MgO2V [Fd-3m] by r²SCAN+U → heat of formation -2.59 eV atom⁻¹
GdIBr [R3m] by r²SCAN+rVV10 fit to orders, Monte Carlo → Curie temperature from energy mapping 344 K
K2SnTe3 [C2/m], (100) face by DFT-r2SCAN (remark: perhaps lowered by a distortion) → E_surf 0.11 J/m^2
PbSiH3 [P-3m1] by HSE06 with spin-orbit coupling → ΔEg (smallest vertical gap minus band gap, HSE06 with SOC) 0.16 eV, spin–orbit lowering of the HSE06 gap Eg -0.98 eV, HSE06 band gap without SOC 0.00 eV
In3ScSe6 [C2/m] by r²SCAN+rVV10 → volume 25.3 Å³ per atom
H6IrLiMg [P-31c] by DFT-HSE06 → calculated band gap 4.66 eV
HgNa2Sn [P63/mmc] by r²SCAN+rVV10 → magnetic moment per atom 0.00 μ_B/atom
Ag3NbS5Zr [Pc] by r²SCAN+rVV10 → heat of formation -0.92 eV atom⁻¹
Ga2Os2Th3 [Immm] by DFT-r2SCAN → D_calc 12.60 g/cm3, decomposition energy (negative if stable) 41 meV/atom, cohesive energy Ec 6.15 eV atom⁻¹, total DOS at the Fermi energy 0.57 per eV per atom
C2CrY2 [Pnma] by DFT-r2SCAN → heat of formation -0.36 eV atom⁻¹
Cu3SSe3Ta [R3m], (21-31) face by DFT-r2SCAN (remark: may be polar) → E_surf 0.64 J/m^2
Mo7O40ScZn24 [P3], without spin polarization by DFT-r2SCAN → volume 11.8 Å³ per atom